Computed values

Compound & Space group & Case & Functional & Remark & Frequency at which the cumulative κ_L reaches 50% of its total [THz] & Λ_ph at 50% cumulative κ_ph [nm] \\
\hline
4H-silicon carbide & - & substitutional nickel impurity at the silicon site, 4H polytype, hexagonal (h) Si site, charge -2, 2 unpaired electrons, no free-carrier scattering, 1e20 defects/cm³, 300 K, relaxation-time approximation & PBEsol (partly with r2SCAN force constants) + T-matrix and Boltzmann transport & the same calculation in r2SCAN missed its lab check on dopants that give free carriers; the defect's scattering is probably a little low; leaves out scattering by the defect's spin or reorientation; from a small supercell, whose images affect the defect strongly; the force constants are rough; sensitive to a small gap between the defect's levels & 8.1 & 38 \\
wurtzite AlN & P63mc & Ru on Al's site, charge -2, 3 unpaired electrons, no free-carrier scattering, 1e20 defects/cm³, 300 K, relaxation-time approximation & r2SCAN + T-matrix and Boltzmann transport & this method missed its lab check on dopants that give free carriers; the defect's scattering is probably a little low; leaves out scattering by the defect's spin or reorientation & 4.8 & 82 \\
rutile SnO2 & P42/mnm & La on Sn's site, charge -1, no free-carrier scattering, 1e20 defects/cm³, 300 K, relaxation-time approximation & PBEsol (partly with r2SCAN force constants) + T-matrix and Boltzmann transport & the same calculation in r2SCAN missed its lab check on dopants that give free carriers; the defect's scattering is probably a little low & 2.8 & 49 \\
indium(III) phosphide & - & sodium in an interstitial position, charge +1, no free-carrier scattering, 1e20 defects/cm³, 300 K, relaxation-time approximation & HSE06 (partly with r2SCAN force constants) + T-matrix and Boltzmann transport & the same calculation in r2SCAN missed its lab check on dopants that give free carriers; the defect's scattering is probably a little low & 1.3 & 730 \\
indium gallium zinc oxide & R3m & substitutional silver impurity at the gallium site, ordered model, neutral, 1e20 defects/cm³, 300 K, relaxation-time approximation & r2SCAN + T-matrix and Boltzmann transport & this method missed its lab check; the real, disordered material conducts heat much less well & 1.3 & 230 \\
zinc-blende aluminium phosphide & - & substitutional tantalum impurity at the aluminum site, charge +2, no free-carrier scattering, 1e20 defects/cm³, 300 K, relaxation-time approximation & PBEsol (partly with r2SCAN force constants) + T-matrix and Boltzmann transport & the same calculation in r2SCAN missed its lab check on dopants that give free carriers; the defect's scattering is probably a little low; from a small supercell, whose images affect the defect strongly & 3.3 & 56 \\
ZnTe & F-43m & C on Te's site, charge -2, no free-carrier scattering, 1e20 defects/cm³, 300 K, relaxation-time approximation & r2SCAN + T-matrix and Boltzmann transport & this method missed its lab check on dopants that give free carriers; the defect's scattering is probably a little low & 0.90 & 380 \\
β-gallium(III) oxide & - & nitrogen in an interstitial position, neutral, 1 unpaired electron, 1e20 defects/cm³, 300 K, relaxation-time approximation & HSE06 (partly with r2SCAN force constants) + T-matrix and Boltzmann transport & the same calculation in r2SCAN missed its lab check; leaves out scattering by the defect's spin or reorientation & 2.1 & 77 \\
c-boron nitride & - & substitutional iron impurity at the boron site, charge -2, 3 unpaired electrons, no free-carrier scattering, 1e20 defects/cm³, 300 K, relaxation-time approximation & HSE06 (partly with r2SCAN force constants) + T-matrix and Boltzmann transport & the same calculation in r2SCAN missed its lab check on dopants that give free carriers; the defect's scattering is probably a little low; leaves out scattering by the defect's spin or reorientation; from a small supercell, whose images affect the defect strongly & 9.1 & 130 \\
alpha-Al2O3 & R-3c & C on O's site, neutral, 2 unpaired electrons, 1e20 defects/cm³, 300 K, relaxation-time approximation & PBEsol (partly with r2SCAN force constants) + T-matrix and Boltzmann transport & the same calculation in r2SCAN missed its lab check; leaves out scattering by the defect's spin or reorientation & 4.6 & 50 \\
zinc(II) selenide & - & substitutional germanium impurity at the zinc site, neutral, 1e20 defects/cm³, 300 K, relaxation-time approximation & PBEsol (partly with r2SCAN force constants) + T-matrix and Boltzmann transport & the same calculation in r2SCAN missed its lab check; from a small supercell, whose images affect the defect strongly & 1.7 & 62 \\
gallium(III) phosphide & - & substitutional chlorine impurity at the phosphorus site, neutral, Cl relaxed off the site, 1e20 defects/cm³, 300 K, relaxation-time approximation & PBEsol (partly with r2SCAN force constants) + T-matrix and Boltzmann transport & the same calculation in r2SCAN missed its lab check; rough, as an atom is too loosely held to be harmonic & 1.1 & 440 \\
bixbyite In2O3 & Ia-3 & interstitial N, charge +3, no free-carrier scattering, 1e20 defects/cm³, 300 K, relaxation-time approximation & HSE06 (partly with r2SCAN force constants) + T-matrix and Boltzmann transport & the same calculation in r2SCAN missed its lab check on dopants that give free carriers; the defect's scattering is probably a little low; rough, as an atom is too loosely held to be harmonic & 1.2 & 170 \\
wurtzite beryllia & P6_3mc & substitutional arsenic impurity at the oxygen site, neutral, 1 unpaired electron, 1e20 defects/cm³, 300 K, relaxation-time approximation & r2SCAN + T-matrix and Boltzmann transport & this method missed its lab check; leaves out scattering by the defect's spin or reorientation & 10 & 29 \\